Calculated properties

With r2SCAN+rVV10, we obtain for Tl$_{2}$Ag$_{2}$HfSe$_{4}$ in C2/m a splitting of the top two valence bands of 0.15 eV.

With r2SCAN+rVV10, we obtain for C$_{18}$H$_{10}$N$_{2}$O$_{2}$S$_{2}$ in Cc a splitting of the top two valence bands of 0.13 eV.

With DFT (r2SCAN), we obtain for Na14Al4O13 in P21/c a splitting of the top two valence bands of 0.00 eV.

With r2SCAN+rVV10, we obtain for C$_{6}$H$_{10}$N$_{18}$O$_{2}$ in P-1 a splitting of the top two valence bands of 0.26 eV.

Calculations on C14H16NiO2P2Se4 in P-1 with r2SCAN+rVV10 yield a splitting of the top two valence bands of 0.02 eV.

With r2SCAN+rVV10, we obtain for PbSe$_{2}$ in Pa-3 a splitting of the top two valence bands of 0.00 eV.

Calculations on Cs$_{2}$TbHoS$_{4}$ in P-3m1 with r2SCAN+rVV10 yield a splitting of the top two valence bands of 0.00 eV.

With DFT (r2SCAN), we obtain for SrB$_{2}$O$_{4}$ in Cc a splitting of the top two valence bands of 0.14 eV.

Calculations on K$_{2}$SrZrTe$_{4}$ in P2/m with r2SCAN+rVV10 yield a splitting of the top two valence bands of 0.18 eV.

Calculations on Cu$_{2}$CdGeTe$_{2}$S$_{2}$ in Fmm2 with DFT (r2SCAN) yield a splitting of the top two valence bands of 0.15 eV.

With DFT (r2SCAN), we obtain for Cd$_{2}$UOsO$_{8}$ in Cmmm a splitting of the top two valence bands of 1.72 eV.

With r2SCAN+rVV10, we obtain for C$_{7}$H$_{5}$O$_{2}$I in P2$_{1}$ a splitting of the top two valence bands of 0.00 eV.